compound  symmetry  theory  result  measured
NaMg2Al2SbTe4  C2  r²SCAN+rVV10  density 3.85 g/cm³; energy above competing phases 59 meV/atom; cohesive energy 3.23 eV/atom  -
CsSc9Te12  P-31m  r²SCAN+rVV10  density 4.74 g/cm³; energy above competing phases 41 meV/atom; cohesive energy 4.54 eV/atom; states at Fermi level 0.42 per eV per atom  -
Mn4Fe(OH)10F9·2H2O  P1  r²SCAN+rVV10  density 2.79 g/cm³; energy above competing phases 72 meV/atom; cohesive energy 4.02 eV/atom  -
AlP  Pbam  DFT (r2SCAN)  density 2.31 g/cm³; energy above competing phases 198 meV/atom; cohesive energy 4.04 eV/atom  AlP (F-43m): cohesive energy = 4.26 eV per atom (bulk 3D crystal); AlP (zincblende, F-43m): density = 2.401 g/cm³
In2Se3  Cm  r²SCAN+rVV10  density 5.65 g/cm³; energy above competing phases 29 meV/atom; cohesive energy 3.32 eV/atom  In2Se3 (hexagonal): density = 5.8 g/cm³ (298 K); In2Se3 (phase not stated): cohesive energy = 3.05 eV per atom (heats of formation)
MnO  I-4m2  DFT (r2SCAN)  density 4.62 g/cm³; energy above competing phases -74 meV/atom; cohesive energy 4.95 eV/atom  MnO (Fm-3m): density = 5.39 g/cm³ (single crystal, 298 K), cohesive energy = 219 kcal/mol (six-coordinate structure)
Y2O3  Pbcn  DFT (r2SCAN)  density 5.32 g/cm³; cohesive energy 7.16 eV/atom  Y2O3 (bcc, Ia-3): density = 5.03 g/cm³; Y2O3 (cubic, Ia-3): cohesive energy = 7.27 eV per atom (atomization enthalpy at 298 K, thermochemical cycle)
ZrS2  Pnma  r²SCAN+rVV10  density 3.76 g/cm³; energy above competing phases 6 meV/atom; cohesive energy 5.83 eV/atom  ZrS2 (P-3m1): cohesive energy = 5.98 eV per atom (heats of formation); ZrS2 (phase not stated): density = 3.87 g/cm³ (hexagonal)
ZrTaC2  R-3m  DFT (r2SCAN)  density 10.26 g/cm³; energy above competing phases -19 meV/atom; cohesive energy 8.09 eV/atom; states at Fermi level 0.27 per eV per atom  -
Ni4Rh  I4/m  DFT (r2SCAN)  density 9.94 g/cm³; energy above competing phases -1 meV/atom; cohesive energy 4.79 eV/atom; states at Fermi level 1.12 per eV per atom  -
FeB-type ThSi  -  DFT (r2SCAN)  density 8.86 g/cm³; energy above competing phases -29 meV/atom; cohesive energy 6.02 eV/atom; states at Fermi level 0.55 per eV per atom  density = 9.03 g/cm³
Mg3WN4  Pnma  DFT (r2SCAN)  density 4.94 g/cm³; energy above competing phases 24 meV/atom; cohesive energy 5.08 eV/atom  -
UHf3C4  Pmmm  DFT (r2SCAN)  density 12.87 g/cm³; energy above competing phases 20 meV/atom; cohesive energy 7.74 eV/atom; states at Fermi level 0.31 per eV per atom  -
RuAl2  P6222  DFT (r2SCAN)  density 6.23 g/cm³; energy above competing phases 18 meV/atom; cohesive energy 5.24 eV/atom  RuAl2 (Fddd): density = 6.206 g/cm³ (X-ray)
Rb2BaHfO4  P2/c  r²SCAN+rVV10  density 6.35 g/cm³; energy above competing phases 57 meV/atom; cohesive energy 5.49 eV/atom  -
Ni16VSi7O32  P-43m  r²SCAN+U  density 5.34 g/cm³  -